Simulation summary

1. gas-phase abstraction Pt(MeCp)(CH3)3 + CH3 → Pt(cyclo[C(CH2)CHCHCHCH])(CH3)3 + CH4: ωB97M-V//ωB97X-D3(BJ) (remark: this method missed its lab check on transition metals' reaction enthalpies) reaction enthalpy at 298 K -51.7 kJ/mol, Gibbs energy of reaction at 100 °C and 1 bar -47.2 kJ/mol, Gibbs energy of reaction at 200 °C and 1 bar -46.4 kJ/mol, Gibbs energy of reaction at 300 °C and 1 bar -45.6 kJ/mol, Gibbs energy of reaction at 400 °C and 1 bar -44.9 kJ/mol
2. gas-phase dissociative electron attachment e⁻ + Ni(CO)(CNMe) → Ni(CO) + CNMe⁻ (as loosely held pieces), CNMe: methyl isocyanide: B2GP-PLYP-D3(BJ)//ωB97X-D3(BJ) (remark: not checked against measurements) thermochemical threshold energy at 0 K 2.45 eV
3. pair of neutral Si and Xe atoms in vacuum, lowest-energy electronic solution found, vs. two non-interacting atoms: scalar-relativistic Hartree-Fock (remark: not checked against measurements) interaction energy (0.25 Å apart) 7999.7 eV, interaction energy (0.3 Å apart) 5345.5 eV, interaction energy (0.35 Å apart) 3682.3 eV, interaction energy (0.4 Å apart) 2596.0 eV, interaction energy (0.45 Å apart) 1886.1 eV, interaction energy (0.5 Å apart) 1413.0 eV
4. clean Si<sub>0.25</sub>Ge<sub>0.75</sub>(001) 2x1, reaction AsH3(g) → AsH2* + H* (dissociative adsorption) at the two atoms of one dimer (bare Si and bare Si), surface cell area 2.51 nm²: RPBE//r2SCAN+rVV10 (remark: r2SCAN+rVV10 missed its lab check on barriers; one random arrangement of the alloy) activation barrier (from the adsorbed state) 0.56 eV, transition-state energy (relative to the separated reactants) 0.18 eV, reverse barrier 1.97 eV
5. V_O in amorphous In-Ga-Zn-O (In:Ga:Zn = 3:2:1 at. ratio), E<sub>F</sub> − E<sub>CBM</sub> = 0, Δμ = 0 with respect to ½O<sub>2</sub>: DD-PBE0 (remark: a learned potential made the glass; not checked against measurements) standard deviation over sites of the formation energy (charge +2) 0.58 eV
6. clean a-InGaZnO<sub>4</sub> slab, Ti atom (bonded to 4 N, and to O of the surface) of intact adsorbed Ti(NMe2)4, surface coverage 0.86 nm⁻²: r2SCAN on r2SCAN+rVV10 geometries (remark: one small patch, and a learned potential made the glass; at best metastable, as a reacted form is lower) Bader charge of Ti (ground state) 2.08 e, Bader charge of Ti (with the core hole, counting its charge) 1.80 e, adsorbate's gain of Bader electrons with the core hole (which overstates the charge transfer) 0.29
7. amorphous multicomponent oxide with In, Ga and Zn cations in a mole ratio of 2:3:1, Ga atom (neighbours O at 1.82, 1.84 and 1.84 Å; nearest metal Ga at 3.16 Å; 1.8 Å from the defect) with the most spin in its sphere at an O vacancy (charge +1; the missing O was bonded to 1 In and 2 Ga; nearest metals Ga at 1.8 Å, In at 2.1 Å, Ga at 2.6 Å, Ga at 3.4 Å and Ga at 3.7 Å): LAK on r2SCAN geometries (remark: a learned potential made the glass; this form is never the stable one in HSE06) net s spin on the atom (in its PAW sphere) 0.049 electrons, net p spin on the atom (in its PAW sphere) 0.063 electrons, net d spin on the atom (in its PAW sphere) 0.010 electrons
8. NiAl (nickel monoaluminide) (Pm-3m, cubic), platinum diffusing by the vacancy mechanism, on the Al sublattice, in a pair with one Al vacancy: optB86b-vdW on r2SCAN geometries (remark: not checked against measurements; an upper bound; activation energies built on it missed their lab check) migration barrier (in all three dimensions) 2.12 eV, top of the highest hop in which the guest moves (above the lowest guest-vacancy pair) 1.09 eV